{"formula": "chalcopyrite AgAlS₂", "xc": "DFT-r2SCAN", "B0 [GPa]": 70}
{"formula": "BaCd2Bi2", "sg": "I4/mmm", "xc": "DFT-r2SCAN", "B0 [GPa]": 36}